[r2SCAN+U] SrLaNiTaO6 in Pc, monoclinic, (100) slab: surface formation energy = 1.40 J/m²
[r2SCAN+D3] Ca2ZrSnN4 in P2/c, monoclinic, (10-1) slab: surface formation energy = 1.29 J/m²